The (010) face of V<sub>5</sub>Ir [Cmmm] (film thickness 18.7 Å) was studied in DFT-r2SCAN, where its density of states within about 0.2 eV of the Fermi energy equals 0.898 states/eV per atom.

The (100) face of Fe<sub>4</sub>ZnGa [C2/m] (film thickness 7.0 Å) was studied in DFT-HSE06 (remark: doubtful: the cells may differ in a second way, such as a distortion that only some of them made, so their differences needn't come from the stated change), where its density of states within about 0.2 eV of the Fermi energy equals 0.372 states/eV per atom, its spin polarisation near the Fermi level equals -23.81 % and its max. atomic spin moment m<sub>s</sub> equals 3.047 μB.

Within DFT-PBEsol, the (11-20) surface of Sr6Rh2Ag [P-31m] (11.0 Å film) is found to have a density of states within about 0.2 eV of the Fermi energy of 0.746 states/eV per atom.

Within mBEEF, the (001) face of Pt<sub>8</sub>In [I4/mmm] (film thickness 7.9 Å) is found to have a density of states within about 0.2 eV of the Fermi energy of 1.012 states/eV per atom.